Calculated properties

compound  symmetry  system  method  remark  result
monoclinic KLa$_2$CuTe$_4$  No. 10  element: Cu, temperature: 600, vacancies: 0  PET-MAD corrected by r2SCAN, by classical dynamics  an upper limit  base-10 logarithm of the copper tracer diffusion coefficient (or its upper limit) in the pristine crystal at 600 K from molecular dynamics using a DFT-corrected interatomic potential -6.34 cm²/s; log σ$_{ion}$ (or upper bound) for Cu in the ideal lattice from DFT-corrected MLIP MD at T = 600 K -2.33 S/cm
monoclinic TlCu$_5$Se$_3$  No. 11  element: Cu, temperature: 600, vacancies: 0  PET-OMAD corrected by PBEsol, by classical dynamics  -  base-10 logarithm of the copper tracer diffusion coefficient (or its upper limit) in the pristine crystal at 600 K from molecular dynamics using a DFT-corrected interatomic potential -6.63 cm²/s; log σ$_{ion}$ (or upper bound) for Cu in the ideal lattice from DFT-corrected MLIP MD at T = 600 K -1.48 S/cm; Arrhenius activation energy of copper diffusivity in the pristine bulk crystal from MD simulations using a DFT-corrected machine-learning potential 0.57 eV